First-principles data

We ran HSE on ordered Sn$_{0.5}$Ge$_{0.5}$O$_2$ in Cmmm (temperature: 300) and found that its largest eigenvalue of the κ$_l$ tensor at room temperature (HSE06 + BTE) is 40.57 W/(m K), its average lattice thermal conductivity without isotope scattering at room temperature from the Boltzmann transport equation using HSE06 is 35.24 W/(m K), its 4-phonon scattering normalised by total scattering for heat-transporting modes at room temperature (phonon Boltzmann equation, HSE06 hybrid DFT) is 3.5 %, its phonon MFP at 50% of cumulative κ$_L$ at room temperature from the HSE06 Boltzmann transport equation is 68.6 nm, its a-axis lattice thermal conductivity at room temperature (BTE, HSE06) is 26.11 W/(m K) and its phononic thermal conductivity κ$_{ph}$ parallel to the crystallographic b axis at room temperature from the BTE at the HSE06 level is 35.00 W/(m K).
We ran HSE on Ti$_2$O$_3$ in Immm (temperature: 300) (remark: without scattering by spins) and found that its largest eigenvalue of the κ$_l$ tensor at room temperature (HSE06 + BTE) is 26.68 W/(m K), its average lattice thermal conductivity without isotope scattering at room temperature from the Boltzmann transport equation using HSE06 is 21.79 W/(m K), its a-axis lattice thermal conductivity at room temperature (BTE, HSE06) is 22.73 W/(m K), its phononic thermal conductivity κ$_{ph}$ parallel to the crystallographic b axis at room temperature from the BTE at the HSE06 level is 15.29 W/(m K) and its lattice thermal conductivity along the c axis at room temperature (BTE, HSE06) is 26.68 W/(m K). In experiments on Ti2O3 (corundum type, R-3c), the thermal conductivity is 4.4 W/(m K) (298 K, lattice part).
We ran HSE on Cs$_2$BiSb in P2$_1$2$_1$2$_1$ (temperature: 300) and found that its largest eigenvalue of the κ$_l$ tensor at room temperature (HSE06 + BTE) is 0.32 W/(m K), its average lattice thermal conductivity without isotope scattering at room temperature from the Boltzmann transport equation using HSE06 is 0.23 W/(m K), its 4-phonon scattering normalised by total scattering for heat-transporting modes at room temperature (phonon Boltzmann equation, HSE06 hybrid DFT) is 15.9 %, its phonon MFP at 50% of cumulative κ$_L$ at room temperature from the HSE06 Boltzmann transport equation is 7.6 nm, its a-axis lattice thermal conductivity at room temperature (BTE, HSE06) is 0.18 W/(m K) and its phononic thermal conductivity κ$_{ph}$ parallel to the crystallographic b axis at room temperature from the BTE at the HSE06 level is 0.32 W/(m K).
When Ge$_9$O$_3$N$_{10}$ in P6$_3$/m (temperature: 300) is calculated with HSE, the largest eigenvalue of the κ$_l$ tensor at room temperature (HSE06 + BTE) is 59.40 W/(m K), the average lattice thermal conductivity without isotope scattering at room temperature from the Boltzmann transport equation using HSE06 is 28.74 W/(m K), the 4-phonon scattering normalised by total scattering for heat-transporting modes at room temperature (phonon Boltzmann equation, HSE06 hybrid DFT) is 5.5 %, the phonon MFP at 50% of cumulative κ$_L$ at room temperature from the HSE06 Boltzmann transport equation is 75.7 nm, the a-axis lattice thermal conductivity at room temperature (BTE, HSE06) is 9.79 W/(m K) and the phononic thermal conductivity κ$_{ph}$ parallel to the crystallographic b axis at room temperature from the BTE at the HSE06 level is 9.79 W/(m K).
When Li3TaTe4 in P-43m (temperature: 300) is calculated with HSE, the largest eigenvalue of the κ$_l$ tensor at room temperature (HSE06 + BTE) is 1.15 W/(m K), the average lattice thermal conductivity without isotope scattering at room temperature from the Boltzmann transport equation using HSE06 is 1.16 W/(m K), the four-phonon contribution to the total scattering rate of heat-carrying phonons at room temperature (HSE06) is 47 %, the phonon MFP at 50% of cumulative κ$_L$ at room temperature from the HSE06 Boltzmann transport equation is 60.1 nm, the a-axis lattice thermal conductivity at room temperature (BTE, HSE06) is 1.15 W/(m K) and the phononic thermal conductivity κ$_{ph}$ parallel to the crystallographic b axis at room temperature from the BTE at the HSE06 level is 1.15 W/(m K).
We ran HSE on ordered MgSe$_{0.5}$S$_{0.5}$ in P$\bar{4}$m2 (temperature: 300) and found that its largest eigenvalue of the κ$_l$ tensor at room temperature (HSE06 + BTE) is 21.71 W/(m K), its average lattice thermal conductivity without isotope scattering at room temperature from the Boltzmann transport equation using HSE06 is 21.62 W/(m K), its 4-phonon scattering normalised by total scattering for heat-transporting modes at room temperature (phonon Boltzmann equation, HSE06 hybrid DFT) is 10.6 %, its phonon MFP at 50% of cumulative κ$_L$ at room temperature from the HSE06 Boltzmann transport equation is 105.8 nm, its a-axis lattice thermal conductivity at room temperature (BTE, HSE06) is 21.71 W/(m K) and its phononic thermal conductivity κ$_{ph}$ parallel to the crystallographic b axis at room temperature from the BTE at the HSE06 level is 21.71 W/(m K).
We ran HSE on Co$_4$Ga$_2$O$_9$ in P$\bar{3}$c1 (temperature: 300) and found that its largest eigenvalue of the κ$_l$ tensor at room temperature (HSE06 + BTE) is 29.05 W/(m K), its average lattice thermal conductivity without isotope scattering at room temperature from the Boltzmann transport equation using HSE06 is 29.01 W/(m K), its 4-phonon scattering normalised by total scattering for heat-transporting modes at room temperature (phonon Boltzmann equation, HSE06 hybrid DFT) is 2.2 %, its phonon MFP at 50% of cumulative κ$_L$ at room temperature from the HSE06 Boltzmann transport equation is 166.2 nm, its a-axis lattice thermal conductivity at room temperature (BTE, HSE06) is 29.05 W/(m K) and its phononic thermal conductivity κ$_{ph}$ parallel to the crystallographic b axis at room temperature from the BTE at the HSE06 level is 29.05 W/(m K).
When CuOsF$_6$ in P$\bar{1}$ (temperature: 300) is calculated with HSE (remark: without scattering by spins), the largest eigenvalue of the κ$_l$ tensor at room temperature (HSE06 + BTE) is 5.88 W/(m K), the average lattice thermal conductivity without isotope scattering at room temperature from the Boltzmann transport equation using HSE06 is 3.87 W/(m K), the a-axis lattice thermal conductivity at room temperature (BTE, HSE06) is 4.27 W/(m K), the phononic thermal conductivity κ$_{ph}$ parallel to the crystallographic b axis at room temperature from the BTE at the HSE06 level is 2.78 W/(m K) and the lattice thermal conductivity along the c axis at room temperature (BTE, HSE06) is 5.86 W/(m K).
We ran HSE on PtGeSe in Pca2$_1$ and found that its largest eigenvalue of the κ$_l$ tensor at room temperature (HSE06 + BTE) is 20.29 W/(m K).
When zinc-blende GaN in F$\bar{4}$3m (temperature: 300) is calculated with HSE, the largest eigenvalue of the κ$_l$ tensor at room temperature (HSE06 + BTE) is 226.37 W/(m K), the average lattice thermal conductivity without isotope scattering at room temperature from the Boltzmann transport equation using HSE06 is 326.15 W/(m K), the 4-phonon scattering normalised by total scattering for heat-transporting modes at room temperature (phonon Boltzmann equation, HSE06 hybrid DFT) is 5.6 %, the phonon MFP at 50% of cumulative κ$_L$ at room temperature from the HSE06 Boltzmann transport equation is 285.6 nm, the a-axis lattice thermal conductivity at room temperature (BTE, HSE06) is 226.37 W/(m K) and the phononic thermal conductivity κ$_{ph}$ parallel to the crystallographic b axis at room temperature from the BTE at the HSE06 level is 226.37 W/(m K). In experiments on GaN (P63mc), the thermal conductivity is 2 W/(cm K) (single crystal, 1e+18 carriers per cm³, in the basal plane, 298 K, n-type, laser flash).
We ran HSE on Al2Ti2SnSi2O13 in P312 (temperature: 300) and found that its largest eigenvalue of the κ$_l$ tensor at room temperature (HSE06 + BTE) is 15.72 W/(m K), its average lattice thermal conductivity without isotope scattering at room temperature from the Boltzmann transport equation using HSE06 is 14.23 W/(m K), its 4-phonon scattering normalised by total scattering for heat-transporting modes at room temperature (phonon Boltzmann equation, HSE06 hybrid DFT) is 3.0 %, its phonon MFP at 50% of cumulative κ$_L$ at room temperature from the HSE06 Boltzmann transport equation is 123.8 nm, its a-axis lattice thermal conductivity at room temperature (BTE, HSE06) is 15.72 W/(m K) and its phononic thermal conductivity κ$_{ph}$ parallel to the crystallographic b axis at room temperature from the BTE at the HSE06 level is 15.72 W/(m K).
We ran HSE on ZnAlON in Pmc2$_1$ and found that its largest eigenvalue of the κ$_l$ tensor at room temperature (HSE06 + BTE) is 29.89 W/(m K).
When Mg2BeTa6O11 in P3m1 (temperature: 300) is calculated with HSE, the largest eigenvalue of the κ$_l$ tensor at room temperature (HSE06 + BTE) is 6.11 W/(m K), the average lattice thermal conductivity without isotope scattering at room temperature from the Boltzmann transport equation using HSE06 is 5.70 W/(m K), the 4-phonon scattering normalised by total scattering for heat-transporting modes at room temperature (phonon Boltzmann equation, HSE06 hybrid DFT) is 3.4 %, the phonon MFP at 50% of cumulative κ$_L$ at room temperature from the HSE06 Boltzmann transport equation is 43.0 nm, the a-axis lattice thermal conductivity at room temperature (BTE, HSE06) is 6.11 W/(m K) and the phononic thermal conductivity κ$_{ph}$ parallel to the crystallographic b axis at room temperature from the BTE at the HSE06 level is 6.11 W/(m K).
When NiPtS$_2$ in Pmna (temperature: 300) is calculated with HSE, the largest eigenvalue of the κ$_l$ tensor at room temperature (HSE06 + BTE) is 58.64 W/(m K), the average lattice thermal conductivity without isotope scattering at room temperature from the Boltzmann transport equation using HSE06 is 53.37 W/(m K), the 4-phonon scattering normalised by total scattering for heat-transporting modes at room temperature (phonon Boltzmann equation, HSE06 hybrid DFT) is 6.6 %, the phonon MFP at 50% of cumulative κ$_L$ at room temperature from the HSE06 Boltzmann transport equation is 217.5 nm, the a-axis lattice thermal conductivity at room temperature (BTE, HSE06) is 44.99 W/(m K) and the phononic thermal conductivity κ$_{ph}$ parallel to the crystallographic b axis at room temperature from the BTE at the HSE06 level is 49.97 W/(m K).
When ordered Ga$_{0.75}$Al$_{0.25}$N in P6$_3$mc (temperature: 300) is calculated with HSE, the largest eigenvalue of the κ$_l$ tensor at room temperature (HSE06 + BTE) is 143.62 W/(m K), the average lattice thermal conductivity without isotope scattering at room temperature from the Boltzmann transport equation using HSE06 is 150.82 W/(m K), the 4-phonon scattering normalised by total scattering for heat-transporting modes at room temperature (phonon Boltzmann equation, HSE06 hybrid DFT) is 2.8 %, the phonon MFP at 50% of cumulative κ$_L$ at room temperature from the HSE06 Boltzmann transport equation is 678.1 nm, the a-axis lattice thermal conductivity at room temperature (BTE, HSE06) is 139.22 W/(m K) and the phononic thermal conductivity κ$_{ph}$ parallel to the crystallographic b axis at room temperature from the BTE at the HSE06 level is 139.22 W/(m K).
We ran HSE on Be3As2 in P-1 (temperature: 300) and found that its largest eigenvalue of the κ$_l$ tensor at room temperature (HSE06 + BTE) is 10.54 W/(m K), its average lattice thermal conductivity without isotope scattering at room temperature from the Boltzmann transport equation using HSE06 is 7.25 W/(m K), its 4-phonon scattering normalised by total scattering for heat-transporting modes at room temperature (phonon Boltzmann equation, HSE06 hybrid DFT) is 13.3 %, its phonon MFP at 50% of cumulative κ$_L$ at room temperature from the HSE06 Boltzmann transport equation is 23.1 nm, its a-axis lattice thermal conductivity at room temperature (BTE, HSE06) is 6.32 W/(m K) and its phononic thermal conductivity κ$_{ph}$ parallel to the crystallographic b axis at room temperature from the BTE at the HSE06 level is 10.51 W/(m K).
We ran HSE on ordered HgGa$_2$Ge$_{0.5}$Si$_{0.5}$P$_4$ in P$\bar{4}$2m and found that its largest eigenvalue of the κ$_l$ tensor at room temperature (HSE06 + BTE) is 14.77 W/(m K) and its proportion of κ$_{lat}$ remaining with grain-boundary scattering in 50 nm grains at room temperature (HSE06 hybrid functional) is 28 %.
When ordered Zr$_{0.5}$Ti$_{0.5}$Ru$_2$Ge in P4/mmm (temperature: 300) is calculated with HSE, the largest eigenvalue of the κ$_l$ tensor at room temperature (HSE06 + BTE) is 22.22 W/(m K), the average lattice thermal conductivity without isotope scattering at room temperature from the Boltzmann transport equation using HSE06 is 27.63 W/(m K), the 4-phonon scattering normalised by total scattering for heat-transporting modes at room temperature (phonon Boltzmann equation, HSE06 hybrid DFT) is 8.0 %, the phonon MFP at 50% of cumulative κ$_L$ at room temperature from the HSE06 Boltzmann transport equation is 36.0 nm, the a-axis lattice thermal conductivity at room temperature (BTE, HSE06) is 22.22 W/(m K) and the phononic thermal conductivity κ$_{ph}$ parallel to the crystallographic b axis at room temperature from the BTE at the HSE06 level is 22.22 W/(m K).
We ran HSE on Ga$_2$GeO$_5$ in Pbcm (temperature: 300) and found that its largest eigenvalue of the κ$_l$ tensor at room temperature (HSE06 + BTE) is 19.92 W/(m K), its average lattice thermal conductivity without isotope scattering at room temperature from the Boltzmann transport equation using HSE06 is 12.70 W/(m K), its 4-phonon scattering normalised by total scattering for heat-transporting modes at room temperature (phonon Boltzmann equation, HSE06 hybrid DFT) is 7.9 %, its phonon MFP at 50% of cumulative κ$_L$ at room temperature from the HSE06 Boltzmann transport equation is 66.3 nm, its a-axis lattice thermal conductivity at room temperature (BTE, HSE06) is 9.63 W/(m K) and its phononic thermal conductivity κ$_{ph}$ parallel to the crystallographic b axis at room temperature from the BTE at the HSE06 level is 7.93 W/(m K).
When RuIr$_2$ZnGa$_2$Ge$_2$ in Pnn2 (temperature: 300) is calculated with HSE (remark: k-mesh untested), the largest eigenvalue of the κ$_l$ tensor at room temperature (HSE06 + BTE) is 2.00 W/(m K), the average lattice thermal conductivity without isotope scattering at room temperature from the Boltzmann transport equation using HSE06 is 1.72 W/(m K), the a-axis lattice thermal conductivity at room temperature (BTE, HSE06) is 1.66 W/(m K), the phononic thermal conductivity κ$_{ph}$ parallel to the crystallographic b axis at room temperature from the BTE at the HSE06 level is 2.00 W/(m K) and the lattice thermal conductivity along the c axis at room temperature (BTE, HSE06) is 1.47 W/(m K).
When K$_6$NaCaSc(CN$_2$)$_6$ in P2/m is calculated with HSE, the largest eigenvalue of the κ$_l$ tensor at room temperature (HSE06 + BTE) is 1.46 W/(m K).
When DyAlWO$_6$ in Pna2$_1$ (temperature: 300) is calculated with HSE, the largest eigenvalue of the κ$_l$ tensor at room temperature (HSE06 + BTE) is 7.88 W/(m K), the average lattice thermal conductivity without isotope scattering at room temperature from the Boltzmann transport equation using HSE06 is 6.57 W/(m K), the 4-phonon scattering normalised by total scattering for heat-transporting modes at room temperature (phonon Boltzmann equation, HSE06 hybrid DFT) is 2.8 %, the phonon MFP at 50% of cumulative κ$_L$ at room temperature from the HSE06 Boltzmann transport equation is 52.4 nm, the a-axis lattice thermal conductivity at room temperature (BTE, HSE06) is 4.95 W/(m K) and the phononic thermal conductivity κ$_{ph}$ parallel to the crystallographic b axis at room temperature from the BTE at the HSE06 level is 6.74 W/(m K).
When TaCuLi2Te4 in P-42m (temperature: 300) is calculated with HSE, the largest eigenvalue of the κ$_l$ tensor at room temperature (HSE06 + BTE) is 4.77 W/(m K), the average lattice thermal conductivity without isotope scattering at room temperature from the Boltzmann transport equation using HSE06 is 2.95 W/(m K), the four-phonon contribution to the total scattering rate of heat-carrying phonons at room temperature (HSE06) is 36 %, the phonon MFP at 50% of cumulative κ$_L$ at room temperature from the HSE06 Boltzmann transport equation is 91.8 nm, the a-axis lattice thermal conductivity at room temperature (BTE, HSE06) is 1.98 W/(m K) and the phononic thermal conductivity κ$_{ph}$ parallel to the crystallographic b axis at room temperature from the BTE at the HSE06 level is 1.98 W/(m K).
We ran HSE on cristobalite-like BPO$_4$ (temperature: 300) and found that its largest eigenvalue of the κ$_l$ tensor at room temperature (HSE06 + BTE) is 52.98 W/(m K), its average lattice thermal conductivity without isotope scattering at room temperature from the Boltzmann transport equation using HSE06 is 49.85 W/(m K), its 4-phonon scattering normalised by total scattering for heat-transporting modes at room temperature (phonon Boltzmann equation, HSE06 hybrid DFT) is 10.3 %, its phonon MFP at 50% of cumulative κ$_L$ at room temperature from the HSE06 Boltzmann transport equation is 45.1 nm, its a-axis lattice thermal conductivity at room temperature (BTE, HSE06) is 52.98 W/(m K) and its phononic thermal conductivity κ$_{ph}$ parallel to the crystallographic b axis at room temperature from the BTE at the HSE06 level is 52.98 W/(m K).